Computed values

When a surface Al atom (bonded to H and 9 Al; level with the adsorbate-free surface's top heavy atom) beside the adsorbed product of the step OMe* → H2C=O* + H* (earlier: OMe is adsorbed alone) on bare (111)-oriented aluminum surface (coverage = 0.91/nm2) is calculated with RPBE ΔSCF on r²SCAN+rVV10 geometries (remark: its lab check passed, but had no case like this; the product may have lower forms), the core-level Al 2p3/2 binding energy (from the Fermi level, calibrated to one measured line) is 72.78 eV and the core-level Al 2p3/2 binding-energy shift (relative to the substrate's own line) is 0.13 eV.